First-principles data

According to PBEsol ΔSCF on r2SCAN+rVV10 geometries, a surface Ru atom (bonded to O and 9 Ru, and to Cl of the adsorbate; 1.1 Å below the adsorbate-free surface's top heavy atom; one of 2 alike) beside intact adsorbed NbCl5 on Ru(0001) surface with a 1/4 ML p(2×2) oxygen adlayer in hcp hollow sites (adsorbate coverage of 0.99 per nm²) (remark: its lab check passed, but had no case like this) has a Ru 3d5/2 BE (vs. E$_F$, one-point calibration to experiment) of 280.14 eV and a ruthenium 3d5/2 core-electron binding energy shift (ΔCEBE) from the same level in the substrate of 0.15 eV.